Simulation summary

Calculations on interstitial Ru diffusion in Ni3Si (space group Pm-3m) with PBEsol on r2SCAN geometries (remark: not checked against measurements) yield an energy of the true interstitial above the lowest form, where it takes a host atom's site of 1.05 eV.
With r²SCAN, we obtain for interstitial Nb diffusion in RuSi (space group Pm-3m) (remark: not checked against measurements) an energy of the true interstitial above the lowest form, where it takes a host atom's site of 1.76 eV.
Calculations on interstitial Os diffusion in Pd2Si (space group P-62m) with r²SCAN (remark: not checked against measurements) yield an energy of the true interstitial above the lowest form, where it takes a host atom's site of 0.33 eV.